## LiNbN2 [Pnma]
hybrid DFT (HSE06) results
κ_L along the highest-κ_L direction (BTE, HSE06, 300 K): 13.18 W/(m K)

## Li2Ga7 [R3m], temperature: 300
hybrid DFT (HSE06) results
remark: k-mesh untested
κ_L along the highest-κ_L direction (BTE, HSE06, 300 K): 1.42 W/(m K)
average lattice thermal conductivity without isotope scattering at 300 K from the Boltzmann transport equation using HSE06: 1.41 W/(m K)
κ_L along a at 300 K (HSE06, BTE): 1.40 W/(m K)
bb component of the lattice thermal conductivity tensor at 300 K (BTE with HSE06 force constants): 1.40 W/(m K)
c-axis κ_l at T = 300 K obtained by solving the BTE at the HSE06 level: 1.42 W/(m K)

## MgZnS2 [P-4m2]
hybrid DFT (HSE06) results
κ_L along the highest-κ_L direction (BTE, HSE06, 300 K): 18.72 W/(m K)

## CuCdAlTe3 [C2221], temperature: 300
hybrid DFT (HSE06) results
κ_L along the highest-κ_L direction (BTE, HSE06, 300 K): 4.66 W/(m K)
average lattice thermal conductivity without isotope scattering at 300 K from the Boltzmann transport equation using HSE06: 4.33 W/(m K)
4-phonon scattering normalised by total scattering for heat-transporting modes at 300 K (phonon Boltzmann equation, HSE06 hybrid DFT): 15.3 %
mean free path above which phonons carry half of the heat at 300 K (Boltzmann transport, HSE06): 135.2 nm
κ_L along a at 300 K (HSE06, BTE): 3.86 W/(m K)
bb component of the lattice thermal conductivity tensor at 300 K (BTE with HSE06 force constants): 4.32 W/(m K)